Computed values

Formula; Space group; Case; Theory; Remark; ΔE_sub [eV]
IrCo5; P-62m; Fe substituting for Co (next to 9 Co and 3 Ir), 1 in 30; DFT (PBEsol); -; 0.07
AlB2-type ZrB2; P6/mmm; substitutional Ga on the Zr site (GaZr), 1 in 8; DFT (PBEsol); -; 5.28
V4Al5; I4/mmm; substitutional Mn on the vanadium site (Mn_V), 1 in 12; BEEF-vdW; doubtful: it includes the strain energy of another functional's geometry; 0.49
RbBrCl2; P63/mmc; Se substituting for Br, 1 in 8; r2SCAN meta-GGA; -; 1.28
CaPd6Bi; P4/mmm; Sr substituting for Ca, 1 in 4; MS2; doubtful: it includes the strain energy of another functional's geometry; 0.78
Ca3Mg4Sc; P4/mmm; substitutional Eu on the Ca site (EuCa) (next to 5 Ca, 8 Mg and 1 Sc), 1 in 12; PET-OMat-S (machine-learned potential); -; 0.00
Ca2AlGeAs; P-1; substitutional Pb on the As site (PbAs), 1 in 6; r2SCAN meta-GGA; -; 2.53
Cs2VF4; I4/mmm; substitutional S on the F site (S_F) (next to 1 V), 1 in 20; HSE06 hybrid DFT; "not the ground state; doubtful: it includes the strain energy of another functional's geometry"; 4.17